orthorhombic SnGeSiN₄ (I2₁2₁2₁) / PBEsol / lattice constant a: 6.800 Å / lattice constant b: 6.940 Å / lattice constant c: 6.989 Å / density: 5.547 g/cm³ / mean distance to the nearest neighbour: 1.804 Å
tetragonal PbAl₂HfO₆ (P4/mmm) / MACE-MPA-0 (machine-learned potential) (remark: without LO-TO splitting) / highest zone-center phonon: 841 cm⁻¹
monoclinic NbMoN₂ (Cm) / PBEsol / density of states within about 0.4 eV of the Fermi level: 0.378 states/eV per atom
LiIr (P-6m2) / PET-OMAD-S (machine-learned potential) / formation energy: -0.2 eV per atom
β-lithium aluminide (Fd3̄m) / PET-OMat-S (machine-learned potential) (remark: without LO-TO splitting) / highest zone-center phonon: 361 cm⁻¹
orthorhombic Ag₆SnSb (Pmm2), biaxial ε∥ = +2%, (001) plane / PBEsol / lattice constant a: 4.844 Å / lattice constant b: 6.078 Å / lattice constant c: 5.078 Å / density: 9.860 g/cm³ / mean distance to the nearest neighbour: 2.911 Å / shortest distance from Ag to its first shell of neighbours: 2.899 Å
K2NiF4-type Sr₂HfO₄ / SCAN (remark: doubtful) / electron effective mass: 0.51 electron masses
tetragonal ScPb₂NbO₆ (P4/mmm) / PBEsol / formation energy: -2.3 eV per atom
MnZnS2 (P-3m1), on the lattice of MnZnSe2 / PBE / magnetic moment: 1.2 μB per atom
PbSnO2 (P4mm), +2% uniaxial strain along [001] / GLLB-SC / electron effective mass: 0.32 electron masses
monoclinic La₂ScInO₆ (P2₁/c) / r2SCAN+SOC / calculated smallest direct gap: 4.857 eV
LiNbO3 (C2/m), +1.6% uniaxial strain along [010], other dimensions held / rev-vdW-DF2 / calculated band gap: 3.5 eV; vs measured: unstrained LiNbO3 (R3c): band gap = 4.0 eV (approximate)